HSE06 hybrid DFT gives Cr(Mg) in MgAl₂O₄ spinel (Fd3̄m) (remark: less sure for a partly filled d or f shell; the host's gap may be too narrow; this method missed its lab check) a transition level above valence band (+2/+1) of 2.29 eV, a transition level below conduction band (+2/+1) of 4.90 eV, a transition level above valence band (+1/0) of 3.71 eV, a transition level below conduction band (+1/0) of 3.48 eV, a transition level above valence band (0/-1) of 6.15 eV and a transition level below conduction band (0/-1) of 1.03 eV. r2SCAN meta-GGA gives B(O) in alpha-Ga₂O₃ a unpaired electrons (charge +5) of 0.0, a unpaired electrons (charge +3) of 0.0, a unpaired electrons (charge -1) of 0.0, a unpaired electrons (charge -2) of 1 and a local moment on the B atom (charge -2, in its PAW sphere) of 0.29 μB. r2SCAN-D4//ωB97X-D3(BJ) gives gaseous Sb(CF3) (name: (trifluoromethyl)antimony) (remark: not checked against measurements) a vertical ionization energy of 9.14 eV, an adiabatic ionization energy of 9.04 eV, a vertical electron affinity of 1.67 eV, an adiabatic electron affinity of 1.79 eV and an anion vertical detachment energy of 1.84 eV. r2SCAN+rVV10//rev-vdW-DF2 predicts that the reaction TaCp(CO)3* → Ta(CO)3* + (Cp)* on Si-terminated TaSi2(10-12) (remark: the same calculation in rev-vdW-DF2 missed its lab check; the surface itself rearranges; the barrier may be far too high, as the path may not begin at the reactant's lowest pose; no saddle was found on the path) has an energy of the proposed path's top above the adsorbed reactant of 1.78 eV. B2GP-PLYP-D3(BJ)//ωB97X-D3(BJ) predicts that the gas-phase dissociative electron attachment e⁻ + SnMe2F → SnMe2⁻ + F (remark: not checked against measurements) has a thermochemical threshold energy at 0 K of 3.27 eV. harmonic transition-state theory on RPBE//rev-vdW-DF2 gives the decomposition of chemisorbed or physisorbed AlHF to surface-bound AlH and F on Al/Rh-terminated RhAl(110) (remark: a bond is so stretched that an adsorbate may be little more than its pieces) a log10 of the forward rate constant in s⁻¹ (200 °C) of -2.9, a log10 of the forward rate constant in s⁻¹ (300 °C) of -0.2 and a log10 of the forward rate constant in s⁻¹ (400 °C) of 1.7. r2SCAN+rVV10//rev-vdW-DF2 gives ligand dissociation over Si-terminated Mo₅Si₃(110) (*Mo((CH₃)₃CN) → *Mo + *(CH₃)₃CN) (remark: the same calculation in rev-vdW-DF2 missed its lab check; the saddle has no imaginary mode on a rigid slab) an activation barrier from the adsorbed reactant of 1.63 eV. r2SCAN-D4//ωB97X-D3(BJ) gives the formation of the O⁺/OsF₄⁻ ion pair in electron collisions with free OsOF₄ molecules (remark: not checked against measurements) a thermochemical threshold energy at 0 K of 15.06 eV. RPBE ΔSCF on r2SCAN+rVV10 geometries gives a Cl atom (bonded to Al; one of 2 alike) of intact adsorbed AlCl3 on (2×2)-O_fcc/Ir(111) at θ_O = 0.25 (adsorption density 0.98 nm⁻²) (remark: its lab check passed, but had no case like this) a core-level Cl 2p3/2 binding energy (from the Fermi level, calibrated to one measured line) of 198.38 eV. CCSD(T)//ωB97X-D3(BJ) predicts that the gas-phase dissociative ionization e⁻ + InHEt2 → InHEt⁺ + C2H5 + 2 e⁻ (remark: not checked against measurements) has a thermochemical threshold energy at 0 K of 8.64 eV. PBE0-D3(BJ)//ωB97X-D3(BJ) gives the reaction MoOCl₄(g) + e⁻ → MoOCl₃(g) + Cl⁻(g) (remark: not checked against measurements) a thermochemical threshold energy at 0 K of -1.48 eV. ωB97M-V/SMD//B3LYP-D4 with no outer waters predicts that [Ga(C₂H₇NO)(OH)(H₂O)₃]²⁺ dissolved in water (octahedral, singlet, ligand bound by 1 alcohol OH and 1 amine N, protonated at coordinated alcohol O; ligand, in any protonation state: ethanolamine) has a Wiberg bond order from Ga to the ligand's amine N of 0.44, a Wiberg bond order from Ga to the ligand's alcohol OH of 0.33, a Wiberg bond order from Ga to hydroxide of 0.69, a lowest Wiberg bond order from Ga to water of 0.35 and a highest Wiberg bond order from Ga to water of 0.36.